Computed values

Calculations on a (100) slab of orthorhombic NiSiTa (Pnma) (9.2-Å-thick slab) with HSE06 hybrid DFT (remark: doubtful: it includes the strain energy of another functional's geometry) yield a surface energy of 3.25 J/m2.
Calculations on hexagonal CuMgP (P6_3/mmc) with OFR2 yield a density of states within about 0.4 eV of the Fermi level of 0.108 states/eV per atom.
With HSE06 hybrid DFT, we obtain for a neutral Cu interstitial in CaInAlF6 (P312) (27-atom cell) a calculated widest gap near the Fermi level of 2.024 eV, a calculated gap between filled and empty levels of 1.030 eV, a net spin moment of the cell of 1 μB and a largest spin moment on one atom of 0.185 μB.
With MACE-MPA-0 (machine-learned potential), we obtain for a (001) slab of orthorhombic In2PdSc (Cmcm) (14.5-Å-thick slab) a surface energy of 1.03 J/m2.
With PET-MAD-S 1.6 (machine-learned potential), we obtain for monoclinic Cu2FrRbTe2 (Cm) a lowest optical phonon at the zone centre (negative if imaginary) of 33.90 cm⁻¹.
With DFT-LDA, we obtain for O substituting for N in Co3CdN (Pm-3m) (12.5% O) a density of states within about 0.4 eV of the Fermi level of 1.185 states/eV per atom, a spin polarisation near the Fermi level of -37.71 %, a net spin moment of the cell of 21.77 μB and a largest spin moment on one atom of 1.000 μB.
Calculations on In7AlP4As4 (Cm) with optB86b-vdW yield a calculated gap between filled and empty levels of 0.072 eV.
With DFT (PBEsol), we obtain for monoclinic Cu5S7Si2 (C2) (remark: doubtful: it relaxed to a cell whose proportions differ from the given one's by over 8%) a density of states within about 0.4 eV of the Fermi level of 0.406 states/eV per atom.